Simulation summary

Crystal & Space group & Functional & Alloy formation enthalpy from the I4mm parent compounds Pb$_{4}$MgS$_{3}$Se$_{2}$ and Pb$_{4}$MgTe$_{3}$Se$_{2}$ [meV per atom] \\
\hline
Pb4MgTe2SSe2 & I4mm & PBEsol & 32.57 \\